{"compound": "Ac1 Rh1 Sr1", "space_group": "R-3m, rhombohedral", "method": "rev-vdW-DF2", "formation energy from the elements [eV per atom]": -0.4}
{"compound": "Se1 Zr3", "space_group": "P42/n, tetragonal", "method": "r2SCAN, at 300 K with vibrations", "mean atomic volume at T = 300 K (r²SCAN, lattice vibrations included) [Å³/atom]": 20.80}
{"compound": "HfW", "space_group": "Cmmm", "method": "DFT (r2SCAN)", "shear modulus [GPa]": 60, "E [GPa]": 163}
{"compound": "Y7V8WO32", "space_group": "I-4", "method": "r2SCANh", "remark": "the magnetic order is undecided", "largest site-resolved magnetic moment [μB]": 0.75, "magnetization [T]": 0.06, "energy of the lowest non-ferromagnetic order relative to the ferromagnetic state [meV per magnetic atom]": 13}
{"compound": "O1 Rh1 Sc3", "space_group": "Cmcm, orthorhombic", "system": "chlorine in an interstitial position", "method": "DFT (PBEsol)", "M_tot(host cell + one Cl atom) − M_tot(host cell) [μB]": 0.00}
{"compound": "chalcopyrite AgGaSe2", "space_group": "I-42d", "system": "(110) surface", "method": "r2SCAN+rVV10", "valence band maximum below the vacuum level [eV]": 5.9}
{"compound": "ThCr2Si2-type SrCo2P2(001) surface", "method": "DFT (r2SCAN)", "remark": "on (001), N next to Sr, H to P and Sr", "r²SCAN barrier height ΔE‡ for dissociating adsorbed NH3 [eV]": 0.83, "dissociative adsorption barrier of gas-phase NH3 (r2SCAN) [eV]": 0.16, "r²SCAN transition state energy for dissociative chemisorption of NH3 [eV]": 0.158}
{"compound": "half-Heusler NbCoSb", "space_group": "F-43m", "method": "r2SCAN+rVV10", "incompressibility [GPa]": 173}